Computed values

PBEsol run on Nb1 Ni3 Pt6 Sc2 (space group C2/m) finished: ΔH_f = -0.82 eV/atom